Simulation summary

When the neutral point defect Vac<sub>Ni</sub> (12-fold site) in tetragonal VNi<sub>5</sub>In (space group P4/mmm) (28-atom supercell) is calculated with r2SCAN, the DOS near E<sub>F</sub> (about ±0.4 eV) is 0.665 states/eV per atom.

When monoclinic Cu<sub>2</sub>ZnSnSeTe<sub>3</sub> (space group Cm) is calculated with LDA (remark: doubtful: it includes the strain energy of another functional's geometry), the formation energy is -0.2 eV/atom.